Crystal; Space group; System; Method; Remark; Result
low quartz (SiO2); -; C-for-Si substitution (C_Si), defect formation energy minimized over growth conditions; r2SCAN with HSE06 band edges; -; midgap formation energy 2.17 eV
rhombohedral YSr2SbO6(10-14) slab; No. 148; terminated by O over O and Sr2YSbO2; r2SCAN meta-GGA; -; γ_surf 1.3 J m-2
rhombohedral DyRbO2; No. 166; interstitial Dy (Dy_i); r2SCAN with HSE06 band edges; further charges may be stable; "no-phonon line energy for hole trapping by the defect in charge state +1 3.27 eV; E_rel (h⁺ capture at q = +1) 0.52 eV; ⟨ħω⟩ (h⁺ capture, initial q = +1) 61 meV; lower bound on the HR factor for hole capture at charge +1 8.4; ΔEb (classical, nonradiative hole capture, q = +1) 3.69 eV; vertical emission energy for radiative hole capture by the +1 state 2.76 eV"
tetragonal TiPbO3; -; Pb vacancy (V_Pb) diffusion, ion charge: 2, path: the easiest; r2SCAN on a learned potential's paths; -; activation energy for migration 2.27 eV
Ba2YAlSe5; P-1; Si on Al's site, in the growth that favours it most; r2SCAN+rVV10 with HSE06 band edges; -; "formation energy E_f of the defect with charge +1 for a Fermi level at the top of the valence band -1.07 eV; formation energy E_f of the defect with charge -1 for a Fermi level at the top of the valence band 3.81 eV; formation energy E_f of the defect with charge -2 for a Fermi level at the top of the valence band 6.91 eV"
orthorhombic Ca3SiO(121) slab; No. 74; terminated by 2 Ca over Ca, from the bulk band edges; HSE06 hybrid DFT; The ionisation energy lies outside the usual range, so it may be wrong; ionization potential (IP) 1.7 eV
hexagonal MoMgN2(10-11) slab; No. 194; terminated by Mg over Mo, from the bulk band edges; r2SCAN meta-GGA; -; conduction band minimum below the vacuum level 2.4 eV
monoclinic Al2Cu2SeS3; No. 5; S vacancy (V_S), Wyckoff 4c, x = 0.25, y = 0.27, z = 0.74; r2SCAN with HSE06 band edges; further charges may be stable; "number of singly occupied orbitals in the +2 charge state 0.00; number of singly occupied orbitals in the 0 charge state 0.00; number of singly occupied orbitals in the -1 charge state 1"
corundum-type Ga2O3; -; interstitial Ga (Ga_i), defect formation energy minimized over growth conditions; r2SCAN with HSE06 band edges; further charges may be stable; midgap formation energy 0.48 eV
tetragonal Cu2BaO2(001) slab; No. 141; terminated by a half layer of Ba over O, from the bulk band edges; HSE06 hybrid DFT; -; conduction band minimum below the vacuum level 1.3 eV
orthorhombic Co2Si; -; dilute limit of Fe doping; r2SCAN meta-GGA; "it replaces Co; with a chemical potential of 0.0 eV for the replaced atom"; heat of solution with respect to the pure elemental solute -0.02 eV
2H-WS2; No. 194; K in an interstitial position (K_i); HSE06 hybrid DFT; -; "(+/0) thermodynamic transition level above the valence band edge 1.51 eV; (+/0) thermodynamic transition level below the conduction band edge 0.08 eV"